1. slab model of the tetragonal HfO2 (112) surface (P42/nmc, free-standing, 8 cation layers), indexed on a 3.6 × 3.6 × 5.2 Å cell, with 4 H2O taken up on each face per 36 Å² cell: PBEsol on r2SCAN+rVV10 geometries (remark: not checked against measurements; it may have no barrier to the lower form; only metastable) energy relative to the bulk monoclinic (P21/c) phase and free H2O at 0 K -50.7 meV per cation
2. substrate-free Hf0.5Zr0.5O2 film 6 cation layers thick, cut parallel to the (100) plane of the non-polar Pbcn crystal, indexed on a 4.9 × 5.7 × 5.2 Å cell, Hf and Zr in alternate planes, with 1 H2O taken up on each face per 30 Å² cell: PBEsol on r2SCAN+rVV10 geometries (remark: not checked against measurements) energy relative to the bulk monoclinic (P21/c) phase and free H2O at 0 K 408.8 meV per cation, energy of the crystal that it was cut from relative to the bulk monoclinic (P21/c) phase 146.2 meV per cation
3. substrate-free ZrO2 film 6 cation layers thick, cut parallel to the (001) plane of the monoclinic P21/c crystal, with 3 H2O taken up on each face per 27 Å² cell: PBEsol on r2SCAN+rVV10 geometries (remark: not checked against measurements) energy relative to the bulk monoclinic (P21/c) phase and free H2O at 0 K -152.2 meV per cation